DFT results

1. baddeleyite-type HfO2, As atom occupying a Hf lattice site, N↑ − N↓ equivalent to 1 μB at q = 0 and 0 μB at q = -1: HSE06 (remark: one charge is never the lowest (negative U); such values missed their lab check) photoluminescence linewidth at 0 K for recombination of a conduction-band electron with the defect in charge state 0 0.60 eV